Simulation summary

TeO2 (space group Pma2, No. 28) by r2SCAN+rVV10 → magnetization M 0.0 μB/atom
ZrV2H3 (space group P4/nmm, No. 129) by DFT (r2SCAN) (remark: the magnetic order is undecided) → magnetization M 0.1 μB/atom